Q: What does DFT (r2SCAN) give for SrRh2Si9 (strontium rhodium silicide) (C2/c, No. 15)?
A: The average net Bader charge per Sr atom is 1.46 e, the average net Bader charge per Rh atom is -1.11 e and the average net Bader charge per Si atom is 0.09 e.

Task: estimate the DFT (r2SCAN) result for Pt4B (platinum boride) (P4/nmm, No. 129).
Answer: Pt 5d PDOS at E_F (states/eV/Pt atom) 0.55 and B 2p PDOS at E_F (states/eV/B atom) 0.12